Y3ScO6 (Cmc21), Zr on Sc's site
functional: DFT-HSE06
(+/0) defect level above the top of the valence band: 4.65 eV
donor ionization energy (+/0): 0.74 eV
acceptor ionization energy (0/-): 4.89 eV
(0/-) defect level below the bottom of the conduction band: 0.50 eV

(210)-oriented In3GaSb4 surface (P-43m, no. 215), Sb-terminated, with 2 In beneath, from the bulk band edges
functional: DFT-HSE06
electron affinity (EA): 4.02 eV

brannerite-type ZnV2O6, self-trapped hole (STH)
functional: DFT-r2SCAN
E_trap: 0.04 eV
E_t − E_v: 0.58 eV
structural distortion energy ΔE_dist: 0.54 eV

ScPSe2S2 (P-1), (001) surface, ending in S over Se, from the bulk band edges
functional: r2SCAN+rVV10
ionization potential: 6.39 eV

Ba2GeS4 (Pnma, no. 62), vacant S site
functional: DD-RSH-CAM
remark: further charges may be stable; The perfect crystal gains by a distortion that a defect or a carrier set off in another calculation, so it is probably unstable at 0 K, and these numbers are for the undistorted form; From another starting structure this defect rearranged the whole cell, so a lower form exists, its energies are upper limits, and its levels may be wrong
(2+/+) defect level above the top of the valence band: 1.75 eV
(2+/+) defect level below the bottom of the conduction band: 2.33 eV
(+/0) defect level above the top of the valence band: 1.84 eV
donor ionization energy (+/0): 2.24 eV

Gd0.25Ca0.75TiO3 (Pnma, no. 62), randomly mixed alloy
functional: r2SCAN+U
heat of mixing: -4.0 meV/atom
mixing enthalpy interaction parameter: -0.108 eV per shared site
net spin magnetic moment per atom: 0.30 μB/atom
mass density: 4.84 g/cm^3
volume in excess of the Vegard's law prediction: -0.1 %

moganite (SiO2), P replacing Si, frac. coords [0.17, 0.25, 0.15], Wyckoff symbol 8f
functional: r2SCAN with HSE06 band edges
(+/-) defect level above the top of the valence band: 6.07 eV
(+/-) defect level below the bottom of the conduction band: 1.70 eV

(0001)-oriented YScMg2Ag4 surface (R-3m, no. 166), Y-terminated, with Ag beneath and, on the other side, Ag-terminated, with Mg beneath
functional: DFT-r2SCAN
average surface formation energy: 1.14 J/m^2
directionally averaged mean tensile surface stress f: 1.5 N/m

Zr0.25Hf0.75CuSi2 (P4/nmm, no. 129), randomly mixed alloy
functional: DFT-r2SCAN
average zirconium–copper nearest-neighbour (NN) separation: 3.02 Å
average zirconium–silicon nearest-neighbour (NN) separation: 2.77 Å
average hafnium–copper nearest-neighbour (NN) separation: 3.01 Å
average hafnium–silicon nearest-neighbour (NN) separation: 2.76 Å

(001)-oriented K2PdSe2 surface (Immm, no. 71), K-terminated, with PdSe2 beneath
functional: r2SCAN+rVV10
vertical relaxation of surface potassium (negative towards the centre of the slab): -0.27 Å

monoclinic As2Se3 (P21/c, no. 14), vacant Se site, 4e site (0.13, 0.62, 0.6)
functional: r2SCAN+rVV10 with HSE06 band edges
remark: further charges may be stable
full width at half maximum of the emission band at 300 K for electron capture at charge +2: 0.40 eV

(01-12)-oriented BaNi2V2O8 surface (R-3, no. 148), O-terminated, with Ni beneath
functional: r2SCAN+U
E_surf: 0.73 J/m^2